Simulation summary

| Formula | Symmetry | Case | Theory | Remark | Result |
|---|---|---|---|---|---|
| A15 IrTi3 | - | - | revTPSS | - | density of states within about 0.4 eV of the Fermi energy 1.321 states/eV per atom |
| (010)-oriented orthorhombic Cr2V surface | Cmcm, No. 63 | 6.1 Å thick | DFT (LDA) | - | workfunction 4.8 eV |
| CoCuH6K2 | - | thin film exposing the (11-20) face, around 11 Å in thickness, indices relative to the ordered structure's axes, outermost H exchanged for Cl | DFT-HSE06 | - | calculated min. direct gap 1.861 eV |
| Cu2MoSe4 | - | nanosheet | DFT-PBEsol | - | calculated maximum bandgap in the neighbourhood of the Fermi energy 0.946 eV; calculated occupied-unoccupied gap 0.946 eV |
| GdAu2In | Fm-3m | neutral Gd-on-In antisite, 32-atom cell, from the pure elements | DFT-r2SCAN | doubtful: it includes the strain energy of another functional's geometry | defect formation enthalpy ΔH_f -0.1 eV |
| triclinic ordered TiMo4Ge1.5Si1.5 | P1, No. 1 | neutral Ti-on-Ge antisite defect (TiGe) (next to 2 Ge and 8 Mo), pure-element reservoirs, 32-atom supercell | PET-OMat-S (machine-learned potential) | - | defect formation enthalpy ΔH_f 0.7 eV |
| (110)-oriented monoclinic CrTe4Ti2 surface | C2/m, No. 12 | 10.8 Å thick | DFT-r2SCAN | doubtful | density of states within about 0.2 eV of the Fermi energy 0.526 states/eV per atom; spin polarization near E_F 28.62 %; maximum local spin moment 3.700 μB |
| Zn2Hg3S2Te3 | Cm | - | DFT-r2SCAN | - | unit-cell edge length c 17.97 Å; crystal density 6.804 g/cc; avg. NN distance r_NN 2.563 Å; Zn–neighbour distance averaged over the 4 closest atoms 2.535 Å |
| Ba2Cu3Se2O2 | I4/mmm | (100) surface, 8.0 Å film | DFT-r2SCAN | doubtful | workfunction 4.3 eV |
| GeS2 | Fdd2 | Bi substituting for Ge (site 1 of 2), 1 in 12 | DFT-PBEsol | - | total spin moment m_s of the cell 1 μB; maximum local spin moment 0.198 μB |
| Ti4InGeN2 | P-6m2 | (11-20) surface, 4.5 Å film | r2SCAN+SOC | - | workfunction 3.5 eV |
| trigonal Ga2Hf6N | P-3m1, No. 164 | - | DFT-PBEsol | - | cell volume per atom 18 A^3/atom |